The reaction C4H9S* → C4H8 + SH* at a full inhibitor layer of butanethiol (bound by BuSH → C4H9S* + ½ H2; 6.1 per nm²) on bare tungsten(110) (surface cell area 1.48 nm²) was studied in r²SCAN+rVV10 (remark: this method missed its lab check on layers' densities and losses), where its ΔE‡ equals 1.78 eV, its highest energy barrier from a minimum lying on the path itself equals 2.17 eV, its energy of reaction to the adsorbed products equals 1.56 eV, its reaction energy ΔE, products fully separated equals 2.02 eV and its energy required to desorb the gaseous product equals 0.46 eV.
Within ωB97M-V//r²SCAN+rVV10, the reaction O-H* + MoCp2H2 → O-MoH2(C5H5)* + CpH (MoCp2H2 = bis(cyclopentadienyl)dihydridomolybdenum) on amorphous HfO₂ with 6.7 OH/nm² (surface cell area 1.19 nm²) (remark: r2SCAN+rVV10 missed its lab check on barriers; one patch of a glass that a learned potential made) is found to have a ΔE‡ (from the adsorbed state) of 2.47 eV and an apparent barrier (transition state vs. separated reactants) of 0.94 eV.
Within r²SCAN+rVV10, the reaction [C5H4N]* + MoO2Cl2 → Cl* + [C5H4N]MoO2Cl* at a full inhibitor layer of pyridine (bound by pyridine → C5H4N* + ½ H2; 4.6 per nm²) on bare molybdenum(110) (surface cell area 1.54 nm²) (remark: not checked against measurements; from a constrained structure, not a true saddle; the adsorbed precursor is ionized, so this holds only at about one per cell) is found to have a ΔE‡ (from the adsorbed state) of 1.32 eV.
Within rev-vdW-DF2//r²SCAN+rVV10, the reaction Si-H* + Ru(EtCp)2 → Si-Ru(EtCp)* + EtCpH (Ru(EtCp)2 = bis(ethylcyclopentadienyl)ruthenium) on β-Si3N4(0001) with 6.0 Si-H and 6.0 NH per nm² (1.50 nm² cell) (remark: r2SCAN+rVV10 missed its lab check on barriers) is found to have a ΔE‡ (from the adsorbed state) of 2.58 eV and an apparent barrier (transition state vs. separated reactants) of 1.89 eV.
The reaction Ru(acac)3 → Ru(acac)2* + acac* (Ru(acac)3 = tris(acetylacetonato)ruthenium) on bare cubic TaN(100), distorted (1.54 nm² cell) was studied in r²SCAN+rVV10 (remark: this method missed its lab check on barriers; crowded by its periodic images; from a constrained structure, not a true saddle; the adsorbed molecule has a nearly broken bond; the ideal slab's distortion is peculiar to this cell), where its ΔE‡ (from the adsorbed state) equals 0.75 eV.
Within rev-vdW-DF2//r²SCAN+rVV10, the reaction MoO2(acac)* + H2 → MoHO2* + Hacac on amorphous TiO₂ (4.1 OH per nm²) after chemisorption of MoO₂(acac)2 as O-MoO₂(acac)* at O-H* sites with release of acetylacetone (Hacac) (surface cell area 1.46 nm²) (remark: not checked against measurements; a higher saddle may lie on the way; one patch of a glass that a learned potential made; the precursor's own reaction is doubtful) is found to have a ΔE‡ (from the adsorbed state) of 1.53 eV and an apparent barrier (transition state vs. separated reactants) of 1.43 eV.
Within rev-vdW-DF2//r²SCAN+rVV10, the reaction C8H17S* → C8H16 + SH* at a full inhibitor layer of 1-octanethiol (bound by OctSH → C8H17S* + ½ H2; 5.7 per nm²) on bare ruthenium(0001) (surface cell area 1.57 nm²) (remark: r2SCAN+rVV10 missed its lab check on layers' densities and losses) is found to have a ΔE‡ of 1.53 eV, an energy of reaction to the adsorbed products of 1.18 eV, a reaction energy ΔE, products fully separated of 2.28 eV and an energy required to desorb the gaseous product of 1.10 eV.
Within r²SCAN+rVV10, the reaction Mo(PhEt)(PhEt·H)* + H2 → MoH(PhEt)(PhEt·H)* + H* (with that H on an atom that held the fragment, and then MoC16H22 leaves to the gas) on a-SiO₂/O-Mo(PhEt)(PhEt·H)* with 4.1 OH nm⁻², formed via O-H* + Mo(PhEt)2 → O-Mo(PhEt)(PhEt·H)* (surface cell area 1.45 nm²) (remark: not checked against measurements; a lower path may exist; an approximate top, which may be no true saddle; one patch of a glass that a learned potential made; the precursor's own reaction is doubtful; the saddle covers only part of the step; the slab has a lower form) is found to have a ΔE‡ (from the adsorbed state) of 0.97 eV and an apparent barrier (transition state vs. separated reactants) of 0.90 eV.
The reaction WCl4* + H2 → WHCl3* + HCl on TiN(111) with 1 ML of O in the next N positions and H on 1/3 of the O, holding the O-WCl₄* left by O-H* + WCl₅ → O-WCl₄* + HCl (surface cell area 0.93 nm²) was studied in r²SCAN+rVV10 (remark: not checked against measurements; a lower path may exist; the precursor's own reaction is doubtful), where its ΔE‡ (from the adsorbed state) equals 0.99 eV and its apparent barrier (transition state vs. separated reactants) equals 0.93 eV.
The reaction Si-H* + Ru(dmbd)(CO)3 → Si-Ru(CO)3(dmbd·H)* (Ru(dmbd)(CO)3 = tricarbonyl(2,3-dimethylbutadiene)ruthenium) on 2×1 reconstruction of Si(100) with one NH₂ and one H coadsorbed on each dimer and NH₂ at the same end of every dimer in a row (surface cell area 1.18 nm²) was studied in optB88-vdW//r²SCAN+rVV10 (remark: r2SCAN+rVV10 missed its lab check on barriers; the saddle may be that of another motion), where its ΔE‡ (from the adsorbed state) equals 1.55 eV and its apparent barrier (transition state vs. separated reactants) equals 0.78 eV.
Within rev-vdW-DF2//r²SCAN+rVV10, the reaction Ge-H* + RuO4 → Ge-(RuO4·H)* on Si₀.₅Ge₀.₅(100) with OH on each dimer's Si and H on its Ge, on alternate sides of the row (surface cell area 1.22 nm²) (remark: r2SCAN+rVV10 missed its lab check on barriers; a lower, reacted state exists; an electron probably moves on adsorption; its electronic state is in doubt; one random arrangement of the alloy) is found to have a ΔE‡ (from the adsorbed state) of 0.07 eV.
The reaction C8H11O2Si* + H* → C6H6 + C2H6O2Si* at a full inhibitor layer of trimethoxy(phenyl)silane (bound by SiPh(OMe)3 + H* → SiC8H11O2* + CH4O; 1.8 per nm²) on amorphous Al₂O₃ with 7.2 OH/nm² (surface cell area 1.11 nm²) was studied in ωB97M-V//r²SCAN+rVV10 (remark: r2SCAN+rVV10 missed its lab check on layers' densities and losses; one patch of a glass that a learned potential made; the slab has a lower form), where its ΔE‡ equals 1.44 eV and its reaction energy ΔE, products fully separated equals 1.38 eV.